r²SCAN run on RhMg₂H₆ (space group Fm-3m, cubic) finished: net spin moment = 0.00 μB per atom